Crystal & Space group & System & Theory & Remark & Result \\
\hline
rhombohedral LaAlO$_3$ & R$\bar{3}$c & Ti$_{\mathrm{Al}}$, most stable geometry for each charge state & DD-r2SCAN & rough, as the host's stress is far from linear; not checked against measurements & relaxation volume (charge 0) 9.1 Å³ \\
intermediate in the aqueous cleavage of the Si-O bond of Si(C6H5)(OH)2-OSiH3 (a cluster model of a low-k film or a silane's monolayer) by OH⁻ & - & 3 further explicit waters, etchant at 1 mol/L, associative path; at this point: adduct & ωB97M-V/SMD//B3LYP-D4 & - & Si-O Wiberg bond order (bond to the leaving group) 0.51; intrinsic atomic orbital charge on the central Si 1.77 e; intrinsic atomic orbital charge on the leaving O -1.04 e \\
amorphous phase of In-Ga-Zn-O with 3:2:1 cation stoichiometry & - & O atom (of a hydroxyl; neighbours Zn at 2.03 Å (which has 3 O), In at 2.23 Å (6 O); H at 0.985 Å; 0.98 Å from the defect) at interstitial H (charge +1; as a hydroxyl; nearest metals Zn at 2.4 Å, In at 2.6 Å, Zn at 2.8 Å, Ga at 3.2 Å and Ga at 3.4 Å) & r2SCAN with half a core hole & such values missed their lab check; a learned potential made the glass & shift of the onset of the O K-edge absorption (relative to the same atom without the defect) 1.05 eV; shift of the centroid of the O K-edge absorption (relative to the same atom without the defect) 0.80 eV \\
gaseous PdF(hfac) & - & name: fluoro(hexafluoroacetylacetonato)palladium & ωB97M-V//ωB97X-D3(BJ) & not checked against measurements; spin-contaminated & anion vertical detachment energy 4.11 eV \\
β-Ga2O3 & C2/m & interstitial O, net spin 1 μB at charge -1 and 0 μB at charge -2, in a metastable form at charge -2 & HISS & one charge is never the lowest (negative U); such values missed their lab check & vertical photoionization energy (electron release from charge -2) 3.96 eV \\
a-HfO$_2$ on a-InGaZn$_4$O$_7$ & - & O atom (bonded to 1 H at 0.98 Å, 1 Ga at 1.87 Å, 1 Zn at 2.22 Å and 1 In at 2.30 Å; bonded to the added H; 2.3 Å into the amorphous InGaZn4O7 from the interface) at a Zn vacancy with added H (charge +2; spin moment 1 μB; 2.5 Å into the amorphous InGaZn4O7 from the interface) in a stack & r2SCAN ΔSCF on HSE06 geometries & atoms' shifts narrowly missed their lab check; one small model of the interface; the mean of any spin-split line; includes a wider rearrangement of the stack; atoms move off their sites; the passivant doesn't stay bonded at the defect & core-level O 1s binding-energy shift (relative to the same atom without the defect) 1.70 eV \\
splitting of surface-bound SiH$_2$I$_2$ into surface-bound SiHI$_2$ and H on the Ni/Si-terminated (111) face of NiSi already carrying 8.6 CO adsorbates per square nanometer & - & lateral cell area: 1.16 nm² & harmonic transition-state theory on r2SCAN+rVV10//rev-vdW-DF2 & the same calculation in rev-vdW-DF2 missed its lab check on clean surfaces' barriers; the surface itself rearranges; it may split as it lands; the layer rearranges into a higher form than its reference, and a lower one may exist; the barrier may be too low, as DFT didn't follow the whole path & log10 of the forward rate constant in s⁻¹ (200 °C) -8.3; log10 of the forward rate constant in s⁻¹ (300 °C) -4.7; log10 of the forward rate constant in s⁻¹ (400 °C) -2.1 \\
F/Si(100) at a coverage of 13.5 atoms/nm² (starting from the clean p(2×2) buckled-dimer surface) & - & one impact of a neutral 25 eV Ne atom, normal impact, aimed 0.1 Å from the top Si atom, perpendicular distances of the path 1.30 Å to F 0.8 Å above the top and 1.50 Å to F 0.6 Å above the top, slab temperature 0 K, at the largest force on the projectile & r2SCAN molecular dynamics & one trajectory, not a mean & force on the projectile 48.5 eV/Å; distance from the projectile to the nearest Si atom 1.20 Å; depth of the projectile (below the host's highest atom, negative above it) -1.09 Å; kinetic energy of the projectile 2.91 eV \\
reaction H2* → 2 H* on Al-terminated Al3Ti(110) precovered with 21.4 H per nm² & - & lateral cell area: 1.4 nm² & r2SCAN+rVV10//rev-vdW-DF2 & not checked against measurements; the surface itself rearranges & reaction energy (each species adsorbed separately) 0.26 eV \\
reaction Ni(Me-amd)* → Ni* + Me-amd* on Si-terminated NiSi2(111) precovered with 15.6 Ni per nm² & - & 1.15 nm² cell, Me-amd: N,N'-dimethylacetamidinate & harmonic transition-state theory on RPBE//rev-vdW-DF2 & the saddle has no imaginary mode on a rigid slab & log10 of the forward rate constant in s⁻¹ (200 °C) 5.6; log10 of the forward rate constant in s⁻¹ (300 °C) 6.8; log10 of the forward rate constant in s⁻¹ (400 °C) 7.6; log10 of the backward rate constant in s⁻¹ (300 °C, per site at unit coverages) 8.5 \\
the reaction (CH3)2NNH2* → N(CH3)2* + NH2* on Ru(0001) precovered with 5.9 CH3 per nm² & - & 1.02 nm² cell & rev-vdW-DF2 & - & N-N distance in the transition state (breaking bond) 1.88 Å; magnitude of the transition state's imaginary frequency (rigid slab) 378 cm-1; net Bader charge on the adsorbate in the transition state -0.10 e; zero-point correction to the forward barrier -0.06 eV \\
regular Sn-Al bond with added 2 H near the interface of amorphous Al2O3 on SnO(001) & - & 0.7 Å deep in SnO, measured from interface 1 & r2SCAN+rVV10 & one site in one model; the passivant doesn't stay bonded at the defect; the defect moves or rebonds away from this site; not checked against measurements & passivation reaction energy (negative if exothermic) exchanging atoms with H2 molecules (Fermi level at mid-gap of SnO) -0.32 eV \\
the aqueous cleavage of the Si-Si bond of SiF-Si at a corner of a ten-atom cage cut from silicon and capped with H, as on a (111) face (a cluster model of silicon) by acid hydrolysis with H3O⁺ & - & 3 further explicit waters, etchant at 1 mol/L, associative path & ωB97M-V/SMD//B3LYP-D4 & this method missed its lab check; in ωB97M-V/SMD it lies below a neighboring minimum, so is no barrier from that side; probably too high, as the hydronium must stay beside the bond & Gibbs energy of the third transition state relative to the separated reactants (2 H transfers, 25 °C) 161.8 kJ/mol \\
Fe_5 supported on single-layer h-BN & - & best structure from the search, no reaction with the substrate & DFT-PBEsol & the same calculation in r2SCAN+rVV10 missed its lab check & binding energy per atom against isolated adatoms (positive if bound) 2.45 eV; energy to detach one atom as an isolated adatom 3.72 eV; energy per atom relative to the bulk metal 2.64 eV; binding energy per atom against free atoms (positive if bound) 3.01 eV; energy to split into adsorbed clusters of 3 and 2 atoms 3.75 eV \\
m-ZrO$_2$ & - & Sc$_{\mathrm{Zr}}$–Nb$_{\mathrm{Zr}}$ center, charge +1, spin 1/2, about C1 symmetry, nucleus: O with 2 Zr at 2.05 Å and 1 Sc at 2.14 Å, 2.7 Å from the atom with the most spin & DD-PBE0 on HSE06 geometries & a lower, rearranged state exists & isotropic ¹⁷O hyperfine coupling a -6.92 MHz; axial ¹⁷O hyperfine coupling b (A∥ = a + 2b) -8.73 MHz; quadrupole coupling eQVzz/h of ¹⁷O 0.95 MHz; net spin on the atom (in its Voronoi cell) 0.050 electrons \\
bixbyite In$_2$O$_3$ exposing an adsorbate-free (111) plane & - & F atom (bonded to 2 In of the surface) of reacted F2 (split into 2 × F (on In)), adsorbate coverage of 0.56 per nm² & r2SCAN ΔSCF on r2SCAN+rVV10 geometries & its lab check passed, but had no case like this; other products may be lower & core-level F 1s binding energy (from the vacuum level of the adsorbate-free surface, calibrated to one measured line) 688.85 eV \\
AlN(10$\bar{1}$0) slab whose top Al atoms each carry one OH and whose top N atoms each carry one H & - & recoil ejection of Al(OH) from the surface, surface-normal impulse toward the vacuum on all of Al(OH), linked to the slab by 3 Al–N bonds, its Al located 2.16 Å below the uppermost atom, 0.93 nm² cell at 0 K & DFT-r2SCAN & - & mean length of its Al-N bonds to the surface (before the kick) 1.89 Å; Al-O bond length within the group (before the kick) 1.73 Å; O-H bond length within the group (before the kick) 0.97 Å; total Bader charge of the group (before the kick) 1.60 e; Bader charge of the kicked Al (before the kick) 2.42 e; mean Bader charge of the N bonded to it (before the kick) -2.28 e \\
pristine (10$\bar{1}$0) face of GaN & - & ordered monolayer of the thiol C10H5F17S (R-SH → RS* + H*, R = 1H,1H,2H,2H-perfluorodecyl, H* on a surface anion) & BEEF-vdW on rev-vdW-DF2 geometries & this kind of calculation missed its lab check & packing density with the lowest energy per molecule (out of 2.03, 2.43 and 3.04) 3.04 molecules/nm² \\
ZrO$_2$ (polar orthorhombic Pca2₁) doped with Zn on 3.12% of the cation sublattice and charge-balanced by vacancies on 1.56% of O sites & - & film constrained in plane to the (001) net of the polar phase, biaxially strained by 0%, own lowest-energy orientation, alloy modeled by one Zr$_{31}$ZnO$_{63}$ SQS & r2SCAN+rVV10 & - & mean Bader charge of Zn 1.36 e; mean Bader charge of Zr 2.69 e; mean Bader charge of O -1.34 e \\
Si dangling bond (backed by two Si and one O) with Sb in place of the Si near the interface of La-doped HfO2/SiO2 on Si(001) & - & d = 0.4 Å into Si, interface 4: lower Si(001)/SiO$_2$ & HISS & one site in one model; shallow levels aren't counted & stable charge across the gap of Si 0.00 e \\
Se-doped InSb (F-43m, 2.3×10²⁰ cm⁻³, 1.56% of Sb sites substituted) & - & periodically arranged neutral impurities, cell dimensions from r2SCAN+rVV10 for the undoped crystal, no spin-orbit interaction & LAK on r2SCAN geometries & not checked against measurements; the sampled k-points may miss some valleys & Fermi level above the conduction band edge (undoped host with as many electrons in jellium) 0.762 eV \\
α-cristobalite SiO$_2$(101) terminated by 4.9 non-geminal single silanol groups per nm² & - & reaction O-Ni(dmap)* + H2O → O-Ni(OH)* + Hdmap (co-reactant's ligand exchange; following O-H* + Ni(dmap)2 → O-Ni(dmap)* + Hdmap; the grafted Ni is bonded to one O of the surface; dmap = 1-dimethylamino-2-propoxo), lateral cell area of 1.63 nm² & r2SCAN+rVV10 & the reference surface isn't in its lowest form; the reference surface relaxed to a lower form & Bader charge of the reacting Ni atom at the transition state 1.27 e; Bader charge of the reacting N atom at the transition state -1.04 e; Bader charge of the reacting H atom at the transition state 0.63 e \\
amorphous phase of In-Ga-Zn-O with 5:1:6 cation stoichiometry & - & O atom (bonded to 1 In, 1 Ga and 1 Zn; to 2 In, 1 Ga and 1 Zn without the defect; 3.69 Å from the defect) at interstitial H (charge -1; as a hydroxyl; nearest metals Zn at 2.6 Å, In at 2.7 Å, Ga at 2.8 Å, In at 2.9 Å and In at 2.9 Å) & LAK on r2SCAN geometries & such values missed their lab check; a learned potential made the glass; it may ionize in a larger cell; metals trap two of the electrons, and in HSE06 such forms are almost never as stable as charge +1 & quadrupole coupling C_Q of ¹⁷O 3.31 MHz \\
In dangling-bond defect (two In–P back bonds, one In–O) in the interfacial region of HfO$_2$ on In-terminated InP(001) & - & in InP, 1.0 Å from the lower cation-terminated InP(001)/HfO$_2$ interface (no. 2) & DFT-HSE06 & one site in one model; one charge is only metastable; the carrier is trapped on other atoms nearby; a charge may be bound only by the small cell; this method failed its lab check on Si and SiC; includes rebonding & vertical level above valence band of InP (charge -1 to 0) 0.73 eV; relaxation energy after the vertical transition (charge -1 to 0) 0.98 eV; mass-weighted displacement ΔQ between the charge states (0/-1) 10.3 amu^½ Å \\